Computed values

We ran GGA-PBEsol on a substitutional sulfur impurity at the selenium site (SSe) in Pd5Se2 [P-1] (on 1 of 8 sublattice sites) and found that its mean density of states in a window of roughly ±0.4 eV centred on EF is 0.638 states/eV per atom.
When a sheet of NiRe2O8 [P-3m1] (1 layer) is calculated with r2SCAN+rVV10, the directionally averaged hole effective mass (harmonic mean) is 2.459 m_e and the highest spin moment of any atom is 1.711 μ_B.
We ran r²SCAN on a substitutional sulfur impurity at the bromine site (SBr) in Rb2PtBr2I4 [I4/mmm] (on 1 of 8 sublattice sites) and found that its total spin moment ms of the cell is 1 μ_B and its highest spin moment of any atom is 0.548 μ_B.
When neutral zirconium on the gallium site (ZrGa) in Zr3GaC2 [P63/mmc] (36-atom supercell, referenced to the pure elements) is calculated with GGA-PBEsol, the ΔEf is 1.59 eV.
We ran HSE on the (010) surface of MgCd2Se3 [Imm2] (film thickness 12.8 Å) and found that its mean nearest-neighbour (NN) spacing is 2.586 Å, its film thickness measured between the outermost atomic centers is 10.98 Å and its shortest interatomic distance is 2.549 Å.
When Ba2TiMoO6 [Fm-3m] is calculated with PBEsol+DMFT, the largest lasting magnetic moment of any d shell in the paramagnetic regime is 1.351 μ_B and the largest equal-time local magnetic moment of any d shell is 1.996 μ_B.
When a substitutional aluminum impurity at the indium site (AlIn) (next to 2 Sb and 2 Te) in AgIn3Sb2Te2 [P-4m2] (on 1 of 12 sublattice sites) is calculated with DFT-LDA (remark: doubtful: it includes the strain energy of another functional's geometry), the ΔE_sub is -0.20 eV.
We ran r²SCAN on the (101) surface of RhCo2 [P4/nmm] (film thickness 10.0 Å) and found that its computed E_gap is 0.00 eV.